Calculated properties

Formula	Space group	Case	Method	Remark	Interaction energy of the pair (negative for attraction) [eV]
Mg7AgSi4	Cm, No. 8	middle impurity pair	HSE06	doubtful: it includes the strain energy of another functional's geometry	0.566